formula, space group, system, method, calculated band gap [eV]
Cs5ClI4, Immm, in the unit cell of Rb5ClI4, PBEsol, 4.02